DFT results

orthorhombic In2RhLa(001) surface in Cmcm, no. 63, 11.9 Å thin film / hybrid DFT (HSE06) (remark: doubtful: it includes the strain energy of another functional's geometry) / surface energy: 1.21 J/m2
monoclinic Hg5CdS3Se3 in Cm, no. 8 / PET-OMAD-S (machine-learned potential) / bulk modulus: 54 GPa
tetragonal Mn4HfP2 in P42/mnm, no. 136 / DFT (r2SCAN) / formation energy: -0.51 eV/atom
tetragonal AlPt4La2Ge3 in P-4m2, no. 115, Vac_La⁰, relative to the pure elements, supercell of 30 atoms / DFT (r2SCAN) / formation energy: 4.55 eV
tetragonal ordered K0.5Na0.5LaSn2O6 in I4/mmm, no. 139 / MACE-MPA-0 (machine-learned potential) / formation energy: -2.25 eV/atom
trigonal Nb10Si7 in P-31m, no. 162 / mBEEF / density of states within about 0.4 eV of the Fermi level: 0.471 states/eV per atom
orthorhombic Ga3Rh4Sc in Pmmm, no. 47, Vac_Rh⁰ (next to 4 Ga and 4 Sc), 32-atom supercell / hybrid DFT (HSE06) / density of states within about 0.4 eV of the Fermi level: 0.270 states/eV per atom
monoclinic HgCu2SiSTe3 in Cm, no. 8, Sb_Te (site 1 of 2), 1-in-12 replacement / DFT (r2SCAN) / substitution energy: 0.76 eV
orthorhombic In3P2Sb(110) surface in Cmc21, no. 36, 4.2 Å thin film / DFT (PBEsol) / ionization potential: 5.39 eV
Ru7Co3 in P-6m2, Mn substituting for Co (site 1 of 2), 16.7% Mn / DFT (PBEsol) / lattice constant a: 2.652 Å / lattice constant c: 20.57 Å / mean distance from the doped site to its 12 nearest neighbours: 2.585 Å / change in volume per atom: -0.015 %
orthorhombic PuBr3 in Cmcm, no. 63 / optPBE-vdW / formation energy: -1.96 eV/atom [experiment: formation enthalpy = -793.3 kJ/mol, or -2.056 eV/atom (298 K)]
TaMoS4 in P-6m2, Cl substituting for S (next to 3 Mo), 1 in 16 / r²SCAN+D3(BJ) / lattice constant a: 3.255 Å / lattice constant c: 12.12 Å / mean distance from the doped site to its 3 nearest neighbours: 2.498 Å / change in volume per atom: -0.643 %